DFT results

r²SCAN+rVV10 gives a Ga DB (As_2O back-bonded) near Al₂O₃/In₀.₅Ga₀.₅As(001) with cation termination (0.5 Å into the In0.5Ga0.5As from interface 2, the lower cation-terminated (001) face of In0.5Ga0.5As against Al2O3, total charge 0, reaction: Ga• + NH3 → Ga-NH2 + H) (remark: one path at one site in one model; the released atom ends up bonded, not free; not checked against measurements) an energy of the initial state relative to the neutral dangling bond alone and NH3 in the gas of -1.14 eV.
RPBE gives a Si dangling bond (three Si back bonds) near the interface of HfO₂/SiO₂/Si(001) (0.6 Å into the Si from interface 4, the lower (001) face of Si against SiO2, total charge 0, reaction: Si• + NH3 → Si-NH2 + H) (remark: one path at one site in one model; the released atom ends up bonded, not free; the bonds that change differ from those named; not checked against measurements) an energy of the initial state relative to the neutral dangling bond alone and NH3 in the gas of 0.52 eV and an energy of the transition state relative to the neutral dangling bond alone and NH3 in the gas of 1.88 eV.
hybrid DFT (HSE06) gives a near-interface Si dangling bond with one Si–Si and two Si–O back bonds in a stack of SiO₂ on Si₀.₇₅Ge₀.₂₅(110) coherently strained to Si (1.4 Å into the amorphous SiO2 from interface 1, total charge 0, reaction: Si• + NH3 → Si-NH2 + H) (remark: one path at one site in one model; the released atom ends up bonded, not free; an end point may not be fully relaxed; not checked against measurements) an energy of the initial state relative to the neutral dangling bond alone and NH3 in the gas of 0.48 eV.